Computed values

1. Zr3Mo5 in Im-3m: TM formation energy per atom 0.07 eV per atom
2. Sr2AgO2I in R-3m: SOGGA formation energy per atom -1.89 eV per atom
3. KH2OCl in Pmma: TM formation energy per atom -1.39 eV per atom
4. Y2TaAs3O in Immm: HSE formation energy per atom -1.43 eV per atom
5. CaPt2AlGa in P4/nmm: GGA-PBEsol formation energy per atom -0.95 eV per atom
6. Tl2FeF5 in P4/mmm: mBEEF (remark: doubtful: it includes the strain energy of another functional's geometry) formation energy per atom -2.26 eV per atom
7. Ga6P4SbAs in C222: PET-OMAD-S (machine-learned potential) formation energy per atom -0.31 eV per atom
8. ordered SnTe0.5Se0.5 in P-6m2: r²SCAN formation energy per atom -0.26 eV per atom
9. K2CaBr4 in I4/mmm: DFT-LDA (remark: doubtful: it includes the strain energy of another functional's geometry) formation energy per atom -2.07 eV per atom
10. Cs4AuH3 in Fmmm: r²SCAN (remark: doubtful: it includes the strain energy of another functional's geometry) formation energy per atom -0.25 eV per atom
11. La2GaAl2Ge in P-6m2: HSE (remark: doubtful: it includes the strain energy of another functional's geometry) formation energy per atom -0.78 eV per atom
12. KTi2NbO6 in C2/m: MS2 (remark: doubtful: it includes the strain energy of another functional's geometry) formation energy per atom -2.75 eV per atom